We ran DFT (r2SCAN) on Sc at the bcc Mo Σ11 (332)[1-10] symmetric tilt boundary (substituting on the most compressed Mo site, one solute atom per 0.93 nm²) (remark: this method missed its lab check) and found that its segregation energy relative to a substitutional site in bulk Mo (negative = favorable segregation) is 0.29 eV.